Simulation summary

rock-salt HfN in Fm-3m, (001) surface, 11.2 Å film by r²SCAN → avg. NN distance rNN 2.212 Å, geometric slab thickness excluding atomic radii 9.176 Å, minimum interatomic distance 2.147 Å
tetragonal PbO in P4/nmm, sheet, number of layers: 1 by LDA → conduction band minimum below the vacuum level 2.3 eV